DFT results

r2SCAN on HSE06 geometries run on 4H-SiC, carbon divacancy (V_C–V_C), 4H polytype, charge +1, spin 1/2, on the hexagonal site of C and the quasi-cubic site of C, about Cs symmetry, nucleus: C with 4 Si at 1.87 to 2.03 Å, 3.43 Å from the atom with the most spin, mean of 2 alike (remark: in a test radical the isotropic part was over 25% off the all-electron value) finished: isotropic HFCC for ¹³C = 37.2 MHz, ¹³C anisotropic hyperfine parameter b (A∥ = a + 2b) = 4.59 MHz